First-principles data

Compound  Space group  System  Method  Result
In₆P₄SbAs  C2  +1.8% [100]/[010] shear strain  GFN1-xTB (tight binding)  ΔE vs. the undeformed cell 0.621 meV/atom; τ_shear 0.411 GPa
MnFeCo₃Ni₃  P4mm  [001] axis strained uniaxially by +1.5%  MEAM (force field)  ΔE vs. the undeformed cell 1.292 meV/atom; uniaxial stress (+ tensile, − compressive) 2.472 GPa
ordered PtS₀.₅Se₁.₅  -  sheet, strained +2.4% along both in-plane axes  PET-OMat-S (machine-learned potential)  ΔE vs. the undeformed cell 11.62 meV/atom; mean in-plane stress (σxx + σyy)/2 (negative in compression) 1.881 N/m
delafossite copper indium oxide  R3̄m  under biaxial strain of +1.5% in the (0001) plane  DFT (r2SCAN)  ΔE vs. the undeformed cell 3.836 meV/atom; mean in-plane normal stress in the tension-positive convention 2.914 GPa
GST-124 (GeSb₂Te₄)  R3̄m  under biaxial strain of +1% in the (101̄0) plane  DFT-PBE  ΔE vs. the undeformed cell 1.190 meV/atom; mean in-plane normal stress in the tension-positive convention 0.671 GPa
B2 AgZn  -  +1.5% [001]/[110] shear strain  PET-MAD-S 1.6 (machine-learned potential)  ΔE vs. the undeformed cell 0.695 meV/atom; τ_shear 0.937 GPa
ordered Ge₀.₁₂₅Si₀.₈₇₅  P4̄3m  uniaxial ε_[111] = +2%, ε⊥ = 0  MACE-MPA-0 (machine-learned potential)  ΔE vs. the undeformed cell 4.085 meV/atom; uniaxial stress (+ tensile, − compressive) 3.135 GPa
NaLiCu2Se2  P4mm  +1.5% uniaxial strain along [001]  DFT-PBEsol  ΔE vs. the undeformed cell 0.222 meV/atom; uniaxial stress (+ tensile, − compressive) 0.346 GPa
Ga₃AlPAs₃  Cm  under biaxial strain of +0.8% in the (010) plane  GFN1-xTB (tight binding)  ΔE vs. the undeformed cell 0.993 meV/atom; mean in-plane normal stress in the tension-positive convention 0.849 GPa
Li₂PbSn  P4/mmm  [110] axis strained uniaxially by -3%  MACE-MPA-0 (machine-learned potential)  ΔE vs. the undeformed cell 1.711 meV/atom; uniaxial stress (+ tensile, − compressive) -0.849 GPa
LaYBr₃Cl₃  P6̄  under biaxial strain of +2.25% in the (0001) plane  DFT-PBE  ΔE vs. the undeformed cell 1.028 meV/atom; mean in-plane normal stress in the tension-positive convention 0.294 GPa
MnFe₂  P3̄m1  under biaxial strain of -1.5% in the (101̄0) plane  MEAM (force field)  ΔE vs. the undeformed cell 5.346 meV/atom; mean in-plane normal stress in the tension-positive convention -4.869 GPa